CsFeF3 (C2/c) by r²SCAN -> formation enthalpy -2.63 eV atom⁻¹
HfMo3Re3 (P-6m2) by r²SCAN+rVV10 -> formation enthalpy -0.07 eV atom⁻¹
NaAlGeO4 (P2/m) by r²SCAN+rVV10 -> formation enthalpy -2.34 eV atom⁻¹
BaMnTc2O6 (R3) by r²SCAN+U -> formation enthalpy -2.08 eV atom⁻¹
IrTe<sub>2</sub>I (#14) by r²SCAN+D4 -> formation enthalpy -0.33 eV atom⁻¹
CuCo<sub>2</sub>ScO<sub>6</sub> (#146) by r²SCAN+rVV10 -> formation enthalpy -1.80 eV atom⁻¹
CaMg<sub>2</sub>NiO<sub>4</sub> (#123) by PBE -> formation enthalpy -2.12 eV atom⁻¹
Ga4SeS3 (P3m1) by r²SCAN+rVV10 -> formation enthalpy -0.74 eV atom⁻¹
AlV<sub>5</sub>O<sub>10</sub> (#2) by r²SCAN+U -> formation enthalpy -2.64 eV atom⁻¹
KBiO2 (C2/c) by r²SCAN -> formation enthalpy -1.50 eV atom⁻¹
Cs<sub>3</sub>Fe<sub>2</sub>Ti<sub>2</sub>O<sub>8</sub> (#81) by PBE -> formation enthalpy -2.11 eV atom⁻¹
Fe<sub>2</sub>AsF<sub>3</sub> (#119) by r²SCAN+U -> formation enthalpy -1.56 eV atom⁻¹
K<sub>7</sub>Si<sub>3</sub>C<sub>32</sub>F<sub>21</sub> (#1) by r²SCAN+rVV10 -> formation enthalpy -1.56 eV atom⁻¹
Hf2Sn2Se5S (Pmn21) by HSE06+D3 -> formation enthalpy -1.14 eV atom⁻¹
Ra2AcNbO6 (C2/m) by r²SCAN -> formation enthalpy -3.19 eV atom⁻¹
NaCa<sub>4</sub>As<sub>3</sub> (#1) by r²SCAN -> formation enthalpy -1.23 eV atom⁻¹
KAlTiO<sub>4</sub> (#159) by r²SCAN -> formation enthalpy -3.05 eV atom⁻¹
CuBr<sub>2</sub>Cl<sub>4</sub> (#12) by PBE -> formation enthalpy -0.24 eV atom⁻¹
Na<sub>2</sub>CdGe (#194) by r²SCAN -> formation enthalpy -0.21 eV atom⁻¹
BaSr4S5 (Immm) by r²SCANh -> formation enthalpy -2.48 eV atom⁻¹
Th<sub>3</sub>N<sub>4</sub> (#166) by r²SCAN+rVV10 -> formation enthalpy -1.90 eV atom⁻¹; vs measured: formation enthalpy = -309 kcal/mol (298 K)
FeRhPtCu (P4mm) by r²SCAN -> formation enthalpy -0.22 eV atom⁻¹
TlTaCl<sub>6</sub> (#216), no spin by r²SCAN -> formation enthalpy -1.53 eV atom⁻¹
ErS<sub>2</sub> (#140) by r²SCAN -> formation enthalpy -1.63 eV atom⁻¹